{"compound": "Gd₂Zn₂O₅", "space_group": "No. 60", "method": "r2SCAN", "net spin moment [Bohr magnetons per atom]": 0.0}
{"compound": "BeAl₂Ge₂As₄", "space_group": "No. 113", "method": "r²SCAN+rVV10", "net spin moment [Bohr magnetons per atom]": 0.0}
{"compound": "WBi₃", "space_group": "No. 164", "method": "r²SCAN+rVV10", "net spin moment [Bohr magnetons per atom]": 0.0}
{"compound": "RuSiO₆", "space_group": "No. 147", "method": "r²SCAN+U+rVV10", "net spin moment [Bohr magnetons per atom]": 0.0}
{"compound": "GdIn3O6", "space_group": "Ibca", "method": "r2SCAN", "remark": "the magnetic order is undecided", "net spin moment [Bohr magnetons per atom]": 0.7}
{"compound": "Ag₂MnV₃Se₂S₆", "space_group": "No. 160", "method": "r²SCAN+rVV10", "net spin moment [Bohr magnetons per atom]": 0.6}
{"compound": "Na₂Mg₃Pb₂", "space_group": "No. 11", "method": "r2SCAN", "net spin moment [Bohr magnetons per atom]": 0.0}
{"compound": "YPtIn", "space_group": "No. 62", "method": "r2SCAN", "net spin moment [Bohr magnetons per atom]": 0.0}
{"compound": "CuI", "space_group": "No. 84", "method": "r2SCAN", "net spin moment [Bohr magnetons per atom]": 0.0}
{"compound": "ZrNbMoS₅", "space_group": "No. 15", "method": "r²SCAN+rVV10", "net spin moment [Bohr magnetons per atom]": 0.0}
{"compound": "Al(NO₃)₂F", "space_group": "No. 15", "method": "r²SCAN+rVV10", "net spin moment [Bohr magnetons per atom]": 0.0}
{"compound": "Nb₅CuB₃", "space_group": "No. 63", "method": "r2SCAN", "net spin moment [Bohr magnetons per atom]": 0.0}
{"compound": "Ba5CuC2O2", "space_group": "P2/m", "method": "r2SCAN", "remark": "the magnetic order is undecided", "net spin moment [Bohr magnetons per atom]": 0.0}
{"compound": "Cs₂TlMnBr₃Cl₃", "space_group": "No. 139", "method": "r²SCAN+rVV10", "net spin moment [Bohr magnetons per atom]": 0.0}
{"compound": "Na2In3Bi3", "space_group": "P3m1", "method": "PBEsol", "net spin moment [Bohr magnetons per atom]": 0.0}
{"compound": "TbFeSi", "space_group": "No. 62", "measured": "TbFeSi (PbFCl type, P4/nmm): saturation moment per atom = 1.37 μB", "method": "r2SCAN", "remark": "4f moments left out", "net spin moment [Bohr magnetons per atom]": 0.0}
{"compound": "LaGeNbSe₅", "space_group": "No. 1", "method": "r²SCAN+rVV10", "net spin moment [Bohr magnetons per atom]": 0.0}
{"compound": "CoPb", "space_group": "No. 71", "method": "r2SCAN", "remark": "the magnetic order is undecided", "net spin moment [Bohr magnetons per atom]": 0.9}
{"compound": "Ag₃Cu₄O₈", "space_group": "No. 12", "method": "r2SCAN", "net spin moment [Bohr magnetons per atom]": 0.0}
{"compound": "PdGa₂O₃", "space_group": "No. 8", "method": "r2SCAN", "remark": "the magnetic order is undecided", "net spin moment [Bohr magnetons per atom]": 0.0}
{"compound": "Fe₂AlSb", "space_group": "No. 123", "method": "r²SCAN+rVV10", "net spin moment [Bohr magnetons per atom]": 0.0}
{"compound": "Zn₄MnO₅", "space_group": "No. 160", "method": "r²SCAN+U", "net spin moment [Bohr magnetons per atom]": 0.0}
{"compound": "Co₅AlSi₂", "space_group": "No. 123", "method": "PBEsol", "remark": "the magnetic order is undecided", "net spin moment [Bohr magnetons per atom]": 0.4}
{"compound": "Ta₃N₄", "space_group": "No. 65", "method": "r2SCAN", "net spin moment [Bohr magnetons per atom]": 0.0}